Calculated properties

## MgLaScPt₂ (No. 22)
DFT (PBEsol) results
volume: 21.4 Å3/atom

## Ti₃Ir₂NiAl₃ (No. 189)
DFT (PBEsol) results
remark: without LO-TO splitting
highest phonon wavenumber at q = 0 (without LO–TO splitting): 372 cm-1